DFT results

LaAgSb2 (P4/nmm), +2.4% biaxial strain in the (100) plane / DFT-r2SCAN / volume: 27.6 Å³/atom
Bi3InS3Se3 (R3m), +1% biaxial strain in the (001) plane / DFT (LDA) / electron effective mass: 0.18 m_e
L10 NiFe (P4/mmm, No. 123) / BLYP / lowest optical phonon at the zone centre (negative if imaginary): 179.5 cm⁻¹
In2GaNAs2 (P3m1) / DFT (LDA) / density of states within about 0.2 eV of the Fermi level: 0.176 states/eV per atom